| crystal | symmetry | system | functional | remark | maximum equal-time d-shell moment [μ_B] |
|---|---|---|---|---|---|
| RuI3 | No. 193 | neutral O interstitial, 24-atom cell | PBEsol+DMFT | - | 1.415 |
| MgZrNi2Bi2 | No. 122 | - | PBEsol+DMFT | doubtful: differences from other cells or methods may come from unequal k-meshes, smearings or other settings | 0.932 |